First-principles data

first transition state for cleavage of the Ge–O bond in the GeO2 cluster model Ge(OGeH3)2(OH)-OGeH3 by OH⁻ in aqueous solution, 3 further explicit waters, etchant at 1 mol/L, associative path; at this point: Ge-O forms and 2 H transfers / ωB97M-V/SMD//B3LYP-D4 / Ge-O Wiberg bond order (bond to the leaving group) 0.74 / intrinsic atomic orbital charge on the central Ge 1.69 e / intrinsic atomic orbital charge on the leaving O -0.94 e / Ge-O Wiberg bond order (forming bond) 0.24